Computed values

Calculations on the step from cyclo[C(CHCH2)CH(O)CHCHCHCH]* and O* (initial state) to cyclo[C(CHCH)CH(O)CHCHCHCH]* and OH* (final state) on the Ru(10-15) facet with RPBE//rev-vdW-DF2 yield an activation barrier from the separately adsorbed reactants of 2.08 eV.
With RPBE//rev-vdW-DF2, we obtain for the conversion of adsorbed C2H4 and adsorbed oxygen into adsorbed CH2CH and adsorbed OH on Mo(110) an activation barrier from the separately adsorbed reactants of 1.49 eV.
Calculations on the step from cyclo[CH(O)CH2CH2CHCHCH]* and O* (initial state) to cyclo[CH(O)CH2CHCHCHCH]* and OH* (final state) on the Rh(111) facet with RPBE//rev-vdW-DF2 yield an activation barrier from the separately adsorbed reactants of 1.36 eV.
Calculations on the reaction RhCl* + H* → Rh* + HCl* on Si-terminated MnP-type RhSi(011) (axes b < a < c) with r²SCAN+rVV10//rev-vdW-DF2 (remark: the same calculation in rev-vdW-DF2 missed its lab check) yield an activation barrier from the separately adsorbed reactants of 1.59 eV.
Calculations on the AlH3F* + TiF3* → TiHF3* + AlH2F* step on the (110) surface of Al3Ti with Al termination with r²SCAN+rVV10//rev-vdW-DF2 (remark: the same calculation in rev-vdW-DF2 missed its lab check; may include the slab's own magnetism) yield an activation barrier from the separately adsorbed reactants of 0.42 eV.
With optB88-vdW//rev-vdW-DF2, we obtain for the reaction Co(Cp)* + H* → Co* + CpH* on Al/Co-terminated CoAl(110) (remark: the same calculation in rev-vdW-DF2 missed its lab check; the saddle is only one stage's, and another may be higher; the barrier may be too low, as DFT didn't follow the whole path; DFT didn't follow the whole path) an activation barrier from the separately adsorbed reactants of 2.00 eV.
Calculations on the reaction cyclo[CCH(O)CHCH2CHCH]* + O* → cyclo[CCH(O)CHCHCHCH]* + OH* on Ir(211) with rev-vdW-DF2 (remark: this method missed its lab check) yield an activation barrier from the separately adsorbed reactants of 1.35 eV.
Calculations on the reaction TiBr* + H* → Ti* + HBr* on Si-terminated C49-TiSi2(021) (axes a < c < b) with optB88-vdW//rev-vdW-DF2 (remark: the same calculation in rev-vdW-DF2 missed its lab check; only an estimate, as no saddle converged) yield an activation barrier from the separately adsorbed reactants of 2.46 eV.
Calculations on the reaction CH3C(O)N* + O* → CH2C(O)N* + OH* on Cu(111) with rev-vdW-DF2 (remark: this method missed its lab check) yield an activation barrier from the separately adsorbed reactants of 1.13 eV.
With optB88-vdW//rev-vdW-DF2, we obtain for the conversion of adsorbed CHC and adsorbed oxygen into adsorbed C2 and adsorbed OH on W(110) (remark: the same calculation in rev-vdW-DF2 missed its lab check) an activation barrier from the separately adsorbed reactants of 1.90 eV.
Calculations on the reaction Ti(C2H5)Br3* + H* → TiBr3* + C2H6* on Al-terminated γ-TiAl(110) with RPBE//rev-vdW-DF2 (remark: a much lower path may exist) yield an activation barrier from the separately adsorbed reactants of 1.12 eV.
With optB88-vdW//rev-vdW-DF2, we obtain for the reaction MoOCl4* + Si* → MoOCl3* + SiCl* on Mo/Si-terminated tetragonal MoSi2(110) (remark: the same calculation in rev-vdW-DF2 missed its lab check; the barrier may be too low, as DFT didn't follow the whole path) an activation barrier from the separately adsorbed reactants of 0.84 eV.
With optB88-vdW//rev-vdW-DF2, we obtain for Ru(CH3CH(CH2)CH3)F4* + H* → RuF4* + CH3CH(CH3)CH3* on the Al-terminated RuAl(100) surface (remark: the same calculation in rev-vdW-DF2 missed its lab check; the saddle is only one stage's, and another may be higher; a much lower path may exist; DFT didn't follow the whole path) an activation barrier from the separately adsorbed reactants of 1.31 eV.